DFT results

low-density amorphous structure of InGaZnO4 at 5.24 grams per cubic centimetre, Zn atom (bonded to 4 O; 3.35 Å from the defect) at an O vacancy holding one H (charge +1; as H on metal; the missing O was bonded to 1 In, 1 Ga and 1 Zn; nearest metals Ga at 1.5 Å, Zn at 2.4 Å, In at 3.3 Å, Zn at 3.4 Å and Zn at 3.4 Å) by LAK on r²SCAN geometries (remark: such values missed their lab check; a learned potential made the glass) => ⁶⁷Zn quadrupolar coupling constant C_Q -21.4 MHz